Simulation summary

crystal; symmetry; case; method; remark; result
MnAu5; P-62m; at 6 GPa; TM; -; net spin moment 0.71 Bohr magnetons per atom
YCuSe2; C2/m; -; DFT-r2SCAN; -; "ε∞ (isotropic average) 8.200; directionally averaged long-wavelength refractive index 2.864"
Sb3As; R-3m; -; DFT-HSE06; without LO-TO splitting; highest Γ-point phonon frequency 196 cm⁻¹
Ru6GeSi2; P-6; -; DFT-PBEsol; without LO-TO splitting; highest Γ-point phonon frequency 467 cm⁻¹
Ga2Al2PAs3; Fmm2; -; DFT-HSE06; -; calculated minimum direct band gap 2.106 eV
ZnCd3SSe2Te; Cm; -; GW (G0W0@HSE06); -; calculated E_gap 1.72 eV
Ba2RuRhGe2; P-4m2; +1% uniaxial deformation along [100]; DFT-PBEsol; -; "density of states within about 0.2 eV of the Fermi energy 0.590 states/eV per atom; elastic strain energy 0.748 meV/atom; σ (uniaxial, tension positive) 0.973 GPa"
CaCu2As2; P-3m1; -; rev-vdW-DF2; -; density of states within about 0.2 eV of the Fermi energy 0.719 states/eV per atom
SbAlPAs; Cc; in the unit cell of TlAlPAs; DFT-r2SCAN; -; lowest Γ-point phonon frequency excluding acoustic modes (imaginary reported as negative) 16.31 cm⁻¹
Cd4SeTe3; Pm; -0.5% biaxial strain in the (001) plane; DFT-r2SCAN; -; "elastic strain energy 0.330 meV/atom; mean biaxial stress (tension positive) -0.315 GPa"
MnNi5; Cmmm; +3.38% shear, axes [100] and [010]; DFT-r2SCAN; without LO-TO splitting; highest Γ-point phonon frequency 292 cm⁻¹
Sr2IrPtN2; Pmmm; -; DFT-r2SCAN; -; "lattice parameter a 3.755 Å; unit-cell parameter b 3.823 Å; unit cell dimension c 7.804 Å; mass density 8.753 g/cc; nearest-neighbor distance averaged over all atoms 2.168 Å; mean separation ⟨d⟩ between nitrogen and its 2 closest neighbors 1.894 Å"